{"compound": "amorphous SiO2 with 4.1 OH per nm²", "system": "etch step (*O)3SiCl + HCl(g) → (*O)2SiCl2 + *OH (HCl breaking the Si-O back bond), at the Si that starts bonded to O at 1.61, O at 1.62, O at 1.64 and Cl at 2.04 Å, whose 1.64 Å bond breaks, 1.45 nm² cell", "method": "transition-state theory on r2SCAN+rVV10", "remark": "this method missed its lab check on barriers; one patch of a glass that a learned potential made; one site of one small amorphous model; the reference surface relaxed to a lower form; the surface is metastable, as it has a lower form", "common logarithm of the rate in s⁻¹ per empty site for crossing the barrier from the gas at 1 Torr and 25 °C": -13.6, "common logarithm of the rate in s⁻¹ per empty site for crossing the barrier from the gas at 1 Torr and 250 °C": -6.9, "common logarithm of the rate in s⁻¹ per empty site for crossing the barrier from the gas at 1 Torr and 600 °C": -3.2, "log₁₀ of the surface reaction rate constant k (s⁻¹) from the adsorbed state at 25 °C": -10.9, "log₁₀ of the surface reaction rate constant k (s⁻¹) from the adsorbed state at 250 °C": -1.2, "log₁₀ of the surface reaction rate constant k (s⁻¹) from the adsorbed state at 600 °C": 3.9}
{"compound": "(110) surface of silicon with every outermost atom terminated by a single hydrogen atom", "system": "etch step (*Si)SiF3 + H2O(g) → *SiH + SiF3(OH)(g) (H2O breaking the last Si-Si back bond; once the site has reacted with 2 HF), 1.25 nm² cell", "method": "transition-state theory on r2SCAN+rVV10", "remark": "this method missed its lab check on barriers", "common logarithm of the rate in s⁻¹ per empty site for crossing the barrier from the gas at 1 Torr and 25 °C": -13.6, "common logarithm of the rate in s⁻¹ per empty site for crossing the barrier from the gas at 1 Torr and 250 °C": -7.0, "common logarithm of the rate in s⁻¹ per empty site for crossing the barrier from the gas at 1 Torr and 600 °C": -3.4, "log₁₀ of the surface reaction rate constant k (s⁻¹) from the adsorbed state at 25 °C": -7.8}
{"compound": "clean 2×1 surface of pseudomorphic Si0.5Ge0.5(001) with the Si in-plane lattice parameter (in-plane strain −2.0%)", "system": "reaction SiH4(g) → SiH3* + H* (dissociative adsorption) at the two atoms of one dimer (bare Si and bare Si), 2.36 nm² cell", "method": "transition-state theory on r2SCAN+rVV10", "remark": "this method missed its lab check on barriers; one random arrangement of the alloy", "lg(r/s⁻¹) per free surface site, gas → TS, 1 Torr, 400 °C": 3.1, "lg(r/s⁻¹) per free surface site, gas → TS, 1 Torr, 600 °C": 3.1, "lg(r/s⁻¹) per free surface site, gas → TS, 1 Torr, 800 °C": 3.1, "lg(r/s⁻¹) per free surface site, gas → TS, 1 Torr, 1000 °C": 3.2, "log10 k (s⁻¹) for barrier crossing from the adsorbed state, 400 °C": 9.4, "log10 k (s⁻¹) for barrier crossing from the adsorbed state, 600 °C": 10.1}
{"compound": "otherwise H-passivated Ge(110) surface", "system": "reaction Ge2H6(g) → GeH3* + GeH3* (dissociative adsorption) at two bonded surface atoms (bare Ge and bare Ge), 1.36 nm² cell", "method": "transition-state theory on HSE06-D3(BJ)//r2SCAN+rVV10", "remark": "r2SCAN+rVV10 missed its lab check on barriers", "lg(r/s⁻¹) per free surface site, gas → TS, 1 Torr, 300 °C": -0.2, "lg(r/s⁻¹) per free surface site, gas → TS, 1 Torr, 400 °C": 0.0, "lg(r/s⁻¹) per free surface site, gas → TS, 1 Torr, 500 °C": 0.3, "log10 k (s⁻¹) for barrier crossing from the adsorbed state, 300 °C": 5.7, "log10 k (s⁻¹) for barrier crossing from the adsorbed state, 400 °C": 6.7, "log10 k (s⁻¹) for barrier crossing from the adsorbed state, 500 °C": 7.4}